Calculated properties

r2SCAN run on (101)-oriented V₅Mo₄Rh surface (No. 123), 11.9 Å thick layer finished: workfunction = 3.64 eV
PBEsol run on (001)-oriented TiNiSi-type MnCoGe surface, 14.0 Å thick layer finished: workfunction = 4.49 eV
HSE06 run on (100)-oriented Co₂NiAl₅ surface (No. 107), 9.9 Å thick layer finished: workfunction = 4.55 eV
HSE06 run on CaZn₂Al₂, (100) film, approx. thickness 8 Å, Ge instead of the outermost Al finished: workfunction = 3.94 eV
HSE06 run on MgHfZn, (100) film, about 8 Å thick, with Cd for the outermost Mg (remark: doubtful: this k-mesh is coarse for a metal) finished: workfunction = 3.64 eV
LDA run on Ru4Ni3, (100) film, about 8 Å thick ({221} on the underlying cubic axes), with Rh for the outermost Ru finished: workfunction = 4.76 eV
PBEsol run on Mg₆Ir₂Rh, (0001) film, slab thickness of about 8 Å, indexed in the ordered cell, Mg atoms nearest the surface replaced with Hg finished: workfunction = 4.24 eV
r2SCAN run on (100)-oriented PdNiP surface (No. 129), 14.3 Å thick layer finished: workfunction = 5.15 eV
HSE06 run on (001)-oriented Y₂Pt₆Al surface (No. 12), 12.0 Å thick layer finished: workfunction = 4.63 eV
PBEsol run on MgScIr₂Ga₂, (11-20) film, approx. thickness 9 Å, In instead of the outermost Ga finished: workfunction = 4.24 eV
AM05 run on (100)-oriented Nb₅Sn surface (No. 65), 4.6 Å thick layer finished: workfunction = 4.02 eV
vdW-DF3-opt2 run on (110)-oriented Zr₃GaN surface (No. 63), 12.9 Å thick layer finished: workfunction = 3.59 eV
r2SCAN run on TaMo2N3 (P-31m), (10-10) surface, 12.9 Å film finished: workfunction = 3.78 eV
HSE06 run on (100)-oriented Nb₅Bi surface (No. 65), 6.9 Å thick layer finished: workfunction = 4.49 eV
r2SCAN run on (112̄0)-oriented Ba₂Pd₆AlSb surface (No. 166), 10.3 Å thick layer (remark: doubtful: the cell's symmetry or starting geometry may have kept it from a lower structure) finished: workfunction = 3.95 eV
HSE12+SOC run on (112̄0)-oriented LaAg₂Zn surface (No. 166), 4.6 Å thick layer finished: workfunction = 3.54 eV